free-standing (110)-cut membrane of rutile-structured GeO2 (P42/mnm) comprising 4 cationic layers, 2×1 cell, with 1 × (O added as a peroxide) on each face per 36 Å² cell
functional: r2SCAN+rVV10
remark: not checked against measurements; rough
E(triplet) − E(singlet): 3.1 eV

free-standing 4-cation-layer film of hexagonal P-3m1 La2O3 with (0001) faces, indexed on a 3.9 × 3.9 × 6.1 Å cell, 2×2 cell, with 2 × (O added as a peroxide) on each face per 53 Å² cell
functional: r2SCAN+rVV10
remark: not checked against measurements; rough
E(triplet) − E(singlet): 4.3 eV

(0001) slab in vacuum with 6 cation layers cleaved from bulk wurtzite ZnO (space group P6_3mc), 2×2 cell, with 1 × (O²⁻ added on the positive face and O²⁻ taken off on the negative face) per 36 Å² cell
functional: r2SCAN+rVV10
remark: not checked against measurements; unsure, as the film's gap is nearly or fully closed in r2SCAN+rVV10; rough
E(triplet) − E(singlet): 2.0 eV